We ran rev-vdW-DF2 on BaSr3O4 (Cmmm) and found that its average volume per atom is 18 A^3/atom.
We ran vdW-DF3-opt1 on Cd$_{2}$ZnSe$_{3}$ (cadmium zinc selenide) (I$\bar{4}$m2) and found that its average volume per atom is 26 A^3/atom.
We ran r2SCAN+SOC on ordered Pd$_{2}$Si$_{0.25}$Ge$_{0.75}$ (I4mm) and found that its average volume per atom is 15 A^3/atom.
We ran TM on La$_{4}$O (lanthanum oxide) (Pm$\bar{3}$m) ((110) plane strained biaxially by -0.8%) and found that its average volume per atom is 27 A^3/atom.